Calculated properties

Task: estimate the RPBE on rescaled r2SCAN geometries result for a free-standing 0.23 nm thick (110) film of Ta (space group Im-3m) (1 atomic layer, 300 K, current along [1-1-1]) (remark: not checked against measurements).
Answer: width-normalized ballistic conductance at ΔE$_F$ = -0.2 eV 7.26 G₀/nm, width-normalized ballistic conductance at ΔE$_F$ = -0.1 eV 7.09 G₀/nm, width-normalized ballistic conductance at ΔE$_F$ = +0.1 eV 7.39 G₀/nm and width-normalized ballistic conductance at ΔE$_F$ = +0.2 eV 7.72 G₀/nm

Q: What does r2SCAN on rescaled PBEsol geometries give for an unsupported 0.8-nm-thick nanosheet with (110) faces, made of cubic AlCo (space group Pm$\bar{3}$m) (4 atomic layers thick, [001] transport direction, T = 300 K) (remark: not checked against measurements)?
A: The ballistic electrical conductance per unit transverse length is 9.06 G₀/nm, the G$_{ballistic}$/A is 0.880 ×10¹⁵ S/m², the specific ballistic conductance (G/A) divided by its bulk value is 2.11 and the σ/σ$_{bulk}$ (same constant τ) is 1.66.

Task: estimate the PBEsol + non-self-consistent spin-orbit coupling on rescaled r2SCAN geometries result for an unsupported 0.56-nm-thick nanosheet with (10$\bar{1}$0) faces, made of hexagonal MoP (space group P$\bar{6}$m2) (4 atomic layers thick, inequivalent surfaces, P termination on top, current in the [1$\bar{2}$10] direction at 300 K) (remark: not checked against measurements).
Answer: width-normalized ballistic conductance at ΔE$_F$ = -0.2 eV 4.47 G₀/nm, width-normalized ballistic conductance at ΔE$_F$ = -0.1 eV 4.07 G₀/nm, width-normalized ballistic conductance at ΔE$_F$ = +0.1 eV 4.04 G₀/nm and width-normalized ballistic conductance at ΔE$_F$ = +0.2 eV 4.45 G₀/nm

Task: estimate the r2SCAN result for an unsupported 0.59-nm-thick nanosheet with (001) faces, made of tetragonal TaAs (space group I4$_1$md) (thickness: 4 atomic layers, surfaces: nonequivalent, top termination: Ta, temperature: 300 K, current direction: less conductive in-plane <100>) (remark: not checked against measurements; magnetic here, unlike the bulk, perhaps spuriously).
Answer: ballistic electrical conductance per unit transverse length 3.25 G₀/nm, G$_{ballistic}$/A 0.429 ×10¹⁵ S/m², specific ballistic conductance (G/A) divided by its bulk value 10.5, σ/σ$_{bulk}$ (same constant τ) 6.25 and relative contribution of the majority spin channel to the total ballistic conductance 60 %

Q: What does PBEsol + non-self-consistent spin-orbit coupling on rescaled r2SCAN geometries give for an unsupported 1.72-nm-thick nanosheet with (110) faces, made of cubic AlPt (space group P2$_1$3) (atomic layers: 30, termination: Al on Al/Pt (both surfaces), as-cut outer layer spacing: 0.65 Å, temperature: 300 K, current direction: [001]) (remark: not checked against measurements)?
A: The ballistic electrical conductance per unit transverse length is 6.61 G₀/nm, the G$_{ballistic}$/A is 0.298 ×10¹⁵ S/m², the specific ballistic conductance (G/A) divided by its bulk value is 1.51 and the σ/σ$_{bulk}$ (same constant τ) is 1.05.

Q: What does PBEsol on rescaled r2SCAN geometries give for an unsupported 0.73-nm-thick nanosheet with (11$\bar{2}$0) faces, made of hexagonal WC (space group P$\bar{6}$m2) (5 atomic layers thick, [1$\bar{1}$00] transport direction, T = 300 K) (remark: not checked against measurements; functionals differ widely on its moments)?
A: The width-normalized ballistic conductance at ΔE$_F$ = -0.2 eV is 3.01 G₀/nm, the width-normalized ballistic conductance at ΔE$_F$ = -0.1 eV is 2.62 G₀/nm, the width-normalized ballistic conductance at ΔE$_F$ = +0.1 eV is 3.60 G₀/nm and the width-normalized ballistic conductance at ΔE$_F$ = +0.2 eV is 4.19 G₀/nm.

Task: estimate the RPBE on rescaled PBEsol geometries result for an unsupported 1-nm-thick nanosheet with (111) faces, made of cubic Co (space group Fm$\bar{3}$m) (5 atomic layers thick, [1$\bar{2}$1] transport direction, T = 300 K) (remark: not checked against measurements; a lower magnetic state may have been missed).
Answer: ballistic electrical conductance per unit transverse length 16.3 G₀/nm, G$_{ballistic}$/A 1.24 ×10¹⁵ S/m², specific ballistic conductance (G/A) divided by its bulk value 0.775, σ/σ$_{bulk}$ (same constant τ) 0.804 and relative contribution of the majority spin channel to the total ballistic conductance 40 %

Task: estimate the RPBE on rescaled r2SCAN geometries result for an unsupported 3.99-nm-thick nanosheet with (111) faces, made of cubic CoSi$_2$ (space group Fm$\bar{3}$m) ([10$\bar{1}$] transport at 300 K, 39 atomic layers, two Si-terminated surfaces with an as-cut outer Si–Co interlayer distance of 0.77 Å) (remark: not checked against measurements).
Answer: ballistic electrical conductance per unit transverse length 37.9 G₀/nm, G$_{ballistic}$/A 0.727 ×10¹⁵ S/m², specific ballistic conductance (G/A) divided by its bulk value 0.928 and σ/σ$_{bulk}$ (same constant τ) 0.762

Task: estimate the RPBE on rescaled r2SCAN geometries result for an unsupported 0.76-nm-thick nanosheet with (110) faces, made of cubic Cu (space group Fm$\bar{3}$m) (slab of 6 atomic layers, ordered F adlayer (5.5 atoms/nm²) on the top surface, 300 K, transport along [1$\bar{1}$0]) (remark: not checked against measurements).
Answer: ballistic electrical conductance per unit transverse length 8.19 G₀/nm, G$_{ballistic}$/A 0.814 ×10¹⁵ S/m², specific ballistic conductance (G/A) divided by its bulk value 0.728, σ/σ$_{bulk}$ (same constant τ) 0.549 and ballistic conductance ratio G/G$_{clean}$ (same crystallographic direction) 0.657

Q: What does RPBE on rescaled r2SCAN geometries give for an unsupported 0.66-nm-thick nanosheet with (100) faces, made of cubic CoSi (space group P2$_1$3) (12 atomic layers, both surfaces Co/Si-terminated and cut 0.87 Å above the next Co/Si plane, T = 300 K, transport along the lower-conductivity in-plane <100> direction) (remark: not checked against measurements; functionals differ widely on its moments; very sensitive to the Fermi level)?
A: The ballistic electrical conductance per unit transverse length is 2.22 G₀/nm, the G$_{ballistic}$/A is 0.257 ×10¹⁵ S/m², the specific ballistic conductance (G/A) divided by its bulk value is 3.41, the σ/σ$_{bulk}$ (same constant τ) is 3.44 and the relative contribution of the majority spin channel to the total ballistic conductance is 58 %.

Task: estimate the r2SCAN result for an unsupported 0.69-nm-thick nanosheet with (100) faces, made of cubic ZrN (space group Fm$\bar{3}$m) (3 atomic layers thick, [001] transport direction, T = 300 K) (remark: not checked against measurements).
Answer: width-normalized ballistic conductance at ΔE$_F$ = -0.2 eV 7.04 G₀/nm, width-normalized ballistic conductance at ΔE$_F$ = -0.1 eV 7.67 G₀/nm, width-normalized ballistic conductance at ΔE$_F$ = +0.1 eV 8.10 G₀/nm and width-normalized ballistic conductance at ΔE$_F$ = +0.2 eV 8.00 G₀/nm

Task: estimate the RPBE on rescaled r2SCAN geometries result for an unsupported 1.14-nm-thick nanosheet with (001) faces, made of tetragonal TaP (space group I4$_1$md) (thickness: 8 atomic layers, surfaces: nonequivalent, top termination: Ta, temperature: 300 K, current direction: less conductive in-plane <100>) (remark: not checked against measurements; functionals differ widely on its moments).
Answer: width-normalized ballistic conductance at ΔE$_F$ = -0.2 eV 6.26 G₀/nm, width-normalized ballistic conductance at ΔE$_F$ = -0.1 eV 6.04 G₀/nm, width-normalized ballistic conductance at ΔE$_F$ = +0.1 eV 5.34 G₀/nm and width-normalized ballistic conductance at ΔE$_F$ = +0.2 eV 4.33 G₀/nm

Task: estimate the r2SCAN result for an unsupported 1.12-nm-thick nanosheet with (111) faces, made of cubic AlRu (space group Pm$\bar{3}$m) (13 atomic planes, Al termination on each side, ordered N adsorption on the top surface at 6.5 atoms nm⁻², [1$\bar{2}$1] transport at 300 K) (remark: not checked against measurements; the adsorbed layer is unstable against desorbing as molecules).
Answer: width-normalized ballistic conductance at ΔE$_F$ = -0.2 eV 10.6 G₀/nm, width-normalized ballistic conductance at ΔE$_F$ = -0.1 eV 9.46 G₀/nm, width-normalized ballistic conductance at ΔE$_F$ = +0.1 eV 7.52 G₀/nm and width-normalized ballistic conductance at ΔE$_F$ = +0.2 eV 5.93 G₀/nm

Q: What does PBEsol on rescaled r2SCAN geometries give for an unsupported 1.17-nm-thick nanosheet with (010) faces, made of orthorhombic NiSi (space group Pnma) (slab of 7 atomic layers, ordered F adlayer (3.5 atoms/nm²) on the top surface, 300 K, transport along [100]) (remark: not checked against measurements)?
A: The width-normalized ballistic conductance at ΔE$_F$ = -0.2 eV is 7.14 G₀/nm, the width-normalized ballistic conductance at ΔE$_F$ = -0.1 eV is 7.75 G₀/nm, the width-normalized ballistic conductance at ΔE$_F$ = +0.1 eV is 8.98 G₀/nm and the width-normalized ballistic conductance at ΔE$_F$ = +0.2 eV is 8.57 G₀/nm.

Q: What does PBEsol on rescaled r2SCAN geometries give for a free-standing 0.74 nm thick (100) film of RhAl (space group Pm-3m) (5 atomic layers, both faces Al-terminated, 300 K, current along [011]) (remark: not checked against measurements; functionals differ widely on its moments)?
A: The ballistic electrical conductance per unit transverse length is 7.04 G₀/nm, the G$_{ballistic}$/A is 0.734 ×10¹⁵ S/m², the specific ballistic conductance (G/A) divided by its bulk value is 1.74 and the σ/σ$_{bulk}$ (same constant τ) is 0.916.

Q: What does PBEsol on rescaled r2SCAN geometries give for an unsupported 0.75-nm-thick nanosheet with (111) faces, made of cubic AlMo$_3$ (space group Pm$\bar{3}$n) (11-atomic-layer slab, Al termination on both surfaces, 300 K, current ∥ [10$\bar{1}$]) (remark: not checked against measurements)?
A: The width-normalized ballistic conductance at ΔE$_F$ = -0.2 eV is 2.43 G₀/nm, the width-normalized ballistic conductance at ΔE$_F$ = -0.1 eV is 2.07 G₀/nm, the width-normalized ballistic conductance at ΔE$_F$ = +0.1 eV is 3.47 G₀/nm and the width-normalized ballistic conductance at ΔE$_F$ = +0.2 eV is 2.59 G₀/nm.